| Crystal | Case | Method | Calculated band gap E_g [eV] |
|---|---|---|---|
| Al3Rh2Nb | thin (110)-oriented layer, about 8 Å thick (on the ordered crystal's own axes), with Ti for the outermost Al | HSE06 hybrid DFT | 0.0 |